First-principles data

DFT-r2SCAN gives Heusler UNi2In ((001)-plane biaxial strain: +3.6%) a volume per atom of 17.3 Å³/atom.

PET-OMAD-S (machine-learned potential) predicts that Zr3Bi2P (space group Cmcm, #63) has a volume per atom of 21.9 Å³/atom.

DFT-PBEsol predicts that CrRh4NiAl2 (space group P4/mmm) has a volume per atom of 12.9 Å³/atom.

r2SCAN+rVV10 gives LaYScAlO6 (space group R3, #146) (-1.5% strain applied along the [11-20] axis) a volume per atom of 12.2 Å³/atom.

PBEsol+D3(BJ) gives CdBi2S4 (space group R-3m, #166) (+1.5% strain applied along the [1-100] axis) a volume per atom of 22.8 Å³/atom.

PET-OMat-S (machine-learned potential) predicts that Ti5Cu3Ga2 (space group P3m1, #156) has a volume per atom of 15.5 Å³/atom.

DFT-PBEsol gives In2AlB2N5 (space group R3m, #160) a volume per atom of 10.4 Å³/atom.

rev-vdW-DF2 predicts that Rb2TlGaCl6 (space group P4/mmm, #123) has a volume per atom of 30.7 Å³/atom.